Calculated properties

Cu(111) with 1.1 I per nm² on its terrace, etch step *CuI + *I → CuI2(g) (the Cu is an adatom, and takes I from the terrace), 0.88 nm² cell / r2SCAN+rVV10 (remark: the open-shell product is less sure) / zero-point contribution to ΔE<sub>rxn</sub> to the separated products -0.01 eV